Ti$_2$VCN$_2$ [I4/mmm], neutral nitrogen-on-carbon antisite defect, 30-site supercell, all Δμ = 0 relative to the elemental phases; DFT (r2SCAN); defect formation energy -1.38 eV
SrSiAs$_2$, (110) slab, ~10 Å thick, indexed on the ordered crystal's axes, outermost As replaced by Bi; DFT (LDA); theoretical smallest direct gap 1.049 eV
La$_3$Pd(100) surface [Pnma], 10.8 Å slab; hybrid DFT (HSE06); work function 2.90 eV
CrMn2C [Cmcm]; DFT (r2SCAN); volume 9.1 Å³ per atom